Ba₂Pd₃ (space group Immm), in the unit cell of Sr₂Pd₃; DFT (r2SCAN); near-Fermi-level density of states (DOS, window half-width ≈ 0.2 eV): 0.232 states/eV per atom
CdTi4SnC2 (space group P-6m2); DFT (r2SCAN); near-Fermi-level density of states (DOS, window half-width ≈ 0.2 eV): 0.354 states/eV per atom
LiAg (space group R-3m); HISS; near-Fermi-level density of states (DOS, window half-width ≈ 0.2 eV): 0.279 states/eV per atom; mean Fermi velocity ⟨vF⟩: 12.03 10⁵ m/s
ScPtPd₂ (space group P4/mmm), under 10 GPa pressure; hybrid DFT (HSE06); near-Fermi-level density of states (DOS, window half-width ≈ 0.2 eV): 0.437 states/eV per atom; mean Fermi velocity ⟨vF⟩: 5.464 10⁵ m/s
L21 TiCu₂Al; DFT (r2SCAN); near-Fermi-level density of states (DOS, window half-width ≈ 0.2 eV): 0.397 states/eV per atom; mean Fermi velocity ⟨vF⟩: 5.333 10⁵ m/s; polarization-averaged intraband plasma energy: 4.860 eV; directionally averaged resistivity–mean free path product: 11.46 10⁻¹⁶ Ω m²
SrAu₂Al₃ (space group P6/mmm); AM05; near-Fermi-level density of states (DOS, window half-width ≈ 0.2 eV): 0.336 states/eV per atom
AgAlTe2 (space group Pmn21); DFT (PBEsol); near-Fermi-level density of states (DOS, window half-width ≈ 0.2 eV): 0.029 states/eV per atom; modulus of rigidity (Hill average): 15.36 GPa; VRH-averaged elastic modulus E: 41.36 GPa; ν_VRH: 0.346; longitudinal sound velocity vl (polycrystalline): 3.488 km/s; transverse elastic wave velocity in the polycrystal: 1.691 km/s
HfRe (space group Pm-3m), in the unit cell of TiRe; AM05; near-Fermi-level density of states (DOS, window half-width ≈ 0.2 eV): 0.517 states/eV per atom; mean Fermi velocity ⟨vF⟩: 9.382 10⁵ m/s